DFT results

Task: estimate the HSE result for ZrNbMo2N4 [Pmm2].
Answer: theoretical bandgap energy 0.00 eV